Calculations on NiPtIr12 (#2) with r2SCAN yield a volume of 14.1 Å^3/atom.

With vdW-DF-C09, we obtain for Si5C3 (P-4m2) (at 3 GPa) a volume of 11.9 Å^3/atom.

Calculations on NbCoNiAl (#216) with revTPSS (remark: doubtful: the cell isn't fully relaxed) yield a volume of 13.0 Å^3/atom.

With SevenNet-l3i5+D3(BJ) (machine-learned potential), we obtain for Ca6SO2Br6 (P-31m) a volume of 24.6 Å^3/atom.

With PBEsol, we obtain for HgInGa4Se8 (P-42m) a volume of 25.7 Å^3/atom.

With PET-MAD-S 1.6 (machine-learned potential), we obtain for Pt2In (#139) (15 GPa) a volume of 15.5 Å^3/atom.

Calculations on Lu2IrCrO8 (Cmmm) with PBEsol yield a volume of 11.9 Å^3/atom.

With r2SCAN, we obtain for BaNi2Ga5 (Immm) a volume of 18.2 Å^3/atom.